Calculated properties

Within r2SCAN, BaCaMg2Ge2 in P-3m1, #164 is found to have a rms displacement along one axis at 0 K (Ba) of 0.043 Å, a rms displacement along one axis at 0 K (Ca) of 0.058 Å, a rms displacement along one axis at 0 K (Mg) of 0.066 Å and a rms displacement along one axis at 0 K (Ge) of 0.047 Å.
MoAl3 in C2/m, #12 was studied in r2SCAN, where its rms displacement along one axis at 0 K (Mo) equals 0.031 Å and its rms displacement along one axis at 0 K (Al) equals 0.049 Å.
Within r2SCAN+rVV10, Ag2BeSnTe4 in I-42m, #121 is found to have a rms displacement along one axis at 0 K (Ag) of 0.053 Å, a rms displacement along one axis at 0 K (Be) of 0.075 Å, a rms displacement along one axis at 0 K (Sn) of 0.041 Å and a rms displacement along one axis at 0 K (Te) of 0.042 Å.
Within r2SCAN, SrAg2Ge2 in I4/mmm, #139 is found to have a rms displacement along one axis at 0 K (Sr) of 0.044 Å, a rms displacement along one axis at 0 K (Ag) of 0.045 Å and a rms displacement along one axis at 0 K (Ge) of 0.044 Å.
Within r2SCAN, FeNi8 in I4/mmm, #139 is found to have a rms displacement along one axis at 0 K (Fe) of 0.039 Å and a rms displacement along one axis at 0 K (Ni) of 0.038 Å.
LiHoO2 in P21/c, #14 was studied in r2SCAN, where its rms displacement along one axis at 0 K (Li) equals 0.089 Å, its rms displacement along one axis at 0 K (Ho) equals 0.030 Å and its rms displacement along one axis at 0 K (O) equals 0.056 Å.
Within r2SCAN+U+rVV10, Cs2NaVCl6 in Fm-3m, #225 is found to have a rms displacement along one axis at 0 K (Cs) of 0.049 Å, a rms displacement along one axis at 0 K (Na) of 0.070 Å, a rms displacement along one axis at 0 K (V) of 0.045 Å and a rms displacement along one axis at 0 K (Cl) of 0.063 Å.
Cu2Cr3HfS8 in Pmna, #53 was studied in r2SCAN, where its rms displacement along one axis at 0 K (Cu) equals 0.046 Å, its rms displacement along one axis at 0 K (Cr) equals 0.042 Å, its rms displacement along one axis at 0 K (Hf) equals 0.035 Å and its rms displacement along one axis at 0 K (S) equals 0.048 Å.
Within r2SCAN+rVV10, BaAs2P in C2/m, #12 is found to have a rms displacement along one axis at 0 K (Ba) of 0.041 Å, a rms displacement along one axis at 0 K (As) of 0.045 Å and a rms displacement along one axis at 0 K (P) of 0.051 Å.
Cu2MgGeTe4 in I-42m was studied in r2SCAN+rVV10, where its rms displacement along one axis at 0 K (Cu) equals 0.053 Å, its rms displacement along one axis at 0 K (Mg) equals 0.063 Å, its rms displacement along one axis at 0 K (Ge) equals 0.043 Å and its rms displacement along one axis at 0 K (Te) equals 0.041 Å.
Nd2MgCu2 in P4/mbm was studied in r2SCAN, where its rms displacement along one axis at 0 K (Nd) equals 0.041 Å, its rms displacement along one axis at 0 K (Mg) equals 0.066 Å and its rms displacement along one axis at 0 K (Cu) equals 0.051 Å.
Within r2SCAN, BaAlGe in P-6m2, #187 is found to have a rms displacement along one axis at 0 K (Ba) of 0.040 Å, a rms displacement along one axis at 0 K (Al) of 0.069 Å and a rms displacement along one axis at 0 K (Ge) of 0.049 Å.
rock-salt CaSe in Fm-3m was studied in r2SCAN+rVV10, where its rms displacement along one axis at 0 K (Ca) equals 0.051 Å and its rms displacement along one axis at 0 K (Se) equals 0.043 Å.
Within r2SCAN, C15 NbCr2 is found to have a rms displacement along one axis at 0 K (Nb) of 0.035 Å and a rms displacement along one axis at 0 K (Cr) of 0.039 Å.
K2SrNi(NO2)6 in Fm-3, #202 was studied in r2SCAN+U, where its rms displacement along one axis at 0 K (K) equals 0.073 Å, its rms displacement along one axis at 0 K (Sr) equals 0.042 Å, its rms displacement along one axis at 0 K (Ni) equals 0.043 Å, its rms displacement along one axis at 0 K (N) equals 0.060 Å and its rms displacement along one axis at 0 K (O) equals 0.074 Å.
Within r2SCAN, SrAg2SnF8 in P2/m, #10 is found to have a rms displacement along one axis at 0 K (Ag) of 0.049 Å, a rms displacement along one axis at 0 K (Sr) of 0.045 Å, a rms displacement along one axis at 0 K (Sn) of 0.038 Å and a rms displacement along one axis at 0 K (F) of 0.069 Å.